With DD-PBE0 on HSE06 geometries, we obtain for the (Mn_Ga–Sc_Ga) defect complex in hexagonal gallium nitride (charge +2, spin 1, about Cs symmetry, nucleus: Ga with 4 N at 1.92 to 2.04 Å, 3.18 Å from the atom with the most spin, mean of 2 alike) a ⁶⁹Ga quadrupole coupling constant of 31.1 MHz and a net spin within the atom's Voronoi cell of 0.008 electrons.